Calculated properties

## Hf2SnSb3 (P-4m2)
AM05 results
remark: doubtful: it includes the strain energy of another functional's geometry
heat of formation: -0.42 eV/atom

## K2NaZnF6 (Fm-3m)
SevenNet-0 (machine-learned potential) results
heat of formation: -2.41 eV/atom

## BaCu2 (Fd-3m)
HSE06 results
remark: doubtful: it includes the strain energy of another functional's geometry
heat of formation: 0.15 eV/atom

## Ti2TaCu3 (Pmmm)
HSE06 results
remark: doubtful: it relaxed to a cell whose proportions differ from the given one's by over 8%
heat of formation: 0.11 eV/atom

## BaLaGa2Ge2 (P-3m1)
r2SCAN+D3(BJ) results
remark: doubtful: it includes the strain energy of another functional's geometry
heat of formation: -0.76 eV/atom

## Pb2HgSnS4 (Pmm2)
optB86b-vdW results
remark: doubtful: it includes the strain energy of another functional's geometry
heat of formation: -0.49 eV/atom

## NiAuIn4 (P4/mmm)
PBEsol results
heat of formation: -0.20 eV/atom

## Sn2ZnSSe2 (P3m1)
LDA results
remark: doubtful: it includes the strain energy of another functional's geometry
heat of formation: -0.35 eV/atom

## Ba3Sr5Sn16 (Pm)
PET-MAD-S 1.6 (machine-learned potential) results
heat of formation: -0.56 eV/atom

## Ag2ZnSiSe3S (Pmn21)
rev-vdW-DF2 results
remark: doubtful: it includes the strain energy of another functional's geometry
heat of formation: -0.39 eV/atom

## Au3Ag2 (Immm)
SevenNet-0 (machine-learned potential) results
heat of formation: -0.05 eV/atom

## AgInSn (P63mc)
HSE06 results
remark: doubtful: it includes the strain energy of another functional's geometry
heat of formation: 0.07 eV/atom

## LiAg4F5 (I4/m)
PBEsol results
heat of formation: -1.29 eV/atom

## Cd6ZnS7 (R3m)
r2SCAN results
heat of formation: -0.83 eV/atom

## SrAgO2 (Cmmm)
PBEsol results
heat of formation: -1.52 eV/atom

## CaIr2Ge2 (I4/mmm)
LDA results
heat of formation: -0.67 eV/atom

## Sr2V2O7 (C2/m)
LAK results
remark: doubtful: it includes the strain energy of another functional's geometry
heat of formation: -3.07 eV/atom

## GaBP2 (P3m1)
r2SCAN results
heat of formation: -0.22 eV/atom

## Mg5S4Te (I-4)
OFR2 results
remark: doubtful: it includes the strain energy of another functional's geometry
heat of formation: -1.37 eV/atom

## Sn2PbSi (I-42d)
HSE06 results
heat of formation: 0.18 eV/atom

## Au2MgZn (P4/mmm)
MACE-MPA-0 (machine-learned potential) results
heat of formation: -0.42 eV/atom

## LaAg2Al2 (I4/mmm)
SOGGA11 results
heat of formation: -0.40 eV/atom

## Mg2CdSnS4 (R3m)
PBEsol results
heat of formation: -0.97 eV/atom

## Ag2AuIn (P4/mmm)
MACE-MPA-0 (machine-learned potential) results
heat of formation: -0.10 eV/atom

## PN2F5 (P1)
OFR2 results
remark: doubtful: it includes the strain energy of another functional's geometry
heat of formation: -1.86 eV/atom

## HfIrCo4 (F-43m)
HSE06 results
heat of formation: -0.34 eV/atom

## HfNiSi2 (P4/nmm)
PET-OMat-S (machine-learned potential) results
heat of formation: -0.63 eV/atom

## Al5As2Sb3 (I-4m2)
MS0 results
heat of formation: -0.38 eV/atom

## Mo2VSi6 (C222)
OFR2 results
remark: doubtful: it includes the strain energy of another functional's geometry
heat of formation: -0.43 eV/atom

## MgAl2SiO6 (R-3)
r2SCAN+D3(BJ) results
heat of formation: -3.07 eV/atom

## Hg2MgSe2Te (Immm)
SevenNet-0 (machine-learned potential) results
heat of formation: -0.36 eV/atom

## Sr2CdH6 (Fm-3m)
PBEsol results
heat of formation: -0.29 eV/atom